Calculated properties

[PET-OMat-S (machine-learned potential)] Cd2Hg2ZnS5 (cadmium mercury zinc sulfide) in Imm2, No. 44, (100)-oriented surface, 6.1 Å thick: surface energy σ = 0.31 J m⁻²
[GGA-PBE] TiHfSbP in P6_3mc, No. 186, carbon substitutional on phosphorus, 1 in every 8 substituted: N(E) within ~0.4 eV of EF = 0.408 states/eV per atom
[r²SCAN] GeSiO4 in C2, No. 5 (remark: doubtful: it includes the strain energy of another functional's geometry): ΔHf = -2.38 eV per atom
[HSE] LiSbTe2 in R-3m, (11-20) surface, 6.4 Å film (remark: doubtful: the step to a band edge, which was taken from another method's bands, may not hold here): calculated bandgap energy = 0.00 eV
[rVV10] WMoO6 (tungsten molybdenum oxide) in Pm, No. 6, freestanding sheet, layer count 2 (remark: doubtful): IP = 7.77 eV
[GGA-PBEsol] PtNiCu2 in Cm, (010) surface, 6.6 Å film: surface energy σ = 2.17 J m⁻²
[r²SCAN+D3(BJ)] MgSn3O4 (magnesium tin oxide) in Pmm2, No. 25, neutral magnesium on the tin site (site 2 of 2), 32-atom supercell: average outward displacement of the defect's nearest neighbors = 0.011 angstrom, displacement d_max of the most displaced host atom = 0.303 angstrom
[GGA-PBE] Ta2Mo3 intermetallic in Fmmm, No. 69: bulk modulus B = 232 GPa